[HSE06 on r2SCAN+rVV10 geometries] 180° domain wall on the (21-30) plane in wurtzite AlP, an IDB* with a kink every 2½ cells, whose step moves those kinks (remark: not checked against measurements): σ_DW = 230.3 mJ/m², activation energy per unit area for moving the entire domain wall one step = 164.7 mJ/m²
[LDA on r2SCAN+rVV10 geometries] 180° domain wall on the (10-10) plane in wurtzite InN, the zigzag inversion boundary IDB*, at -4% biaxial strain across the polar axis (remark: not checked against measurements; one structure has almost no gap): σ_DW = 278.6 mJ/m², activation energy per unit area for moving the entire domain wall one step = 600.7 mJ/m²
[r²SCAN] 180° domain wall on (010) in polar orthorhombic (Pca21) HfO2, with the tetragonal pattern kept and the polar layers in register (remark: not checked against measurements): σ_DW = 387 mJ/m², barrier for the whole wall to move one step with oxygen crossing the cation plane = 572.1 mJ/m², change in P across the wall, with O moving through the cation plane = 138.7 μC/cm²
[LDA on r2SCAN+rVV10 geometries] 180° domain wall on the (31-40) plane in wurtzite AgI, an IDB* with a kink every 3½ cells, whose step moves those kinks (remark: not checked against measurements; a lower form on the path isn't counted): σ_DW = 6 mJ/m², activation energy per unit area for moving the entire domain wall one step = 26.5 mJ/m²
[LDA on r2SCAN+rVV10 geometries] 180° domain wall on the (10-10) plane in wurtzite Al0.667Zn0.167Ti0.167N, the zigzag inversion boundary IDB*, one random arrangement of 216 sites (remark: not checked against measurements): σ_DW = 202 mJ/m², average Peierls-type barrier for one-step motion of a flat domain wall = 359 mJ/m²
[r2SCAN on r2SCAN+rVV10 geometries] the 180° domain wall on (10-10) in wurtzite Al0.796B0.204N, the zigzag inversion boundary IDB*, one random arrangement of 216 sites (remark: not checked against measurements): σ_DW = 234 mJ/m²
[PBEsol on r2SCAN+rVV10 geometries] 180° domain wall on the (10-10) plane in wurtzite Al0.500Ga0.500N, the zigzag inversion boundary IDB*, one random arrangement of 216 sites (remark: not checked against measurements): σ_DW = 291 mJ/m², average Peierls-type barrier for one-step motion of a flat domain wall = 515 mJ/m²
[HSE06 on r2SCAN+rVV10 geometries] 180° domain wall on (100) in polar orthorhombic (Pca21) ZrO2, with the tetragonal pattern reversed and the polar layers in register, at -1% biaxial strain across the polar axis (remark: not checked against measurements): σ_DW = 241.3 mJ/m², barrier for the whole wall to move one step with oxygen crossing the cation plane = 30.6 mJ/m²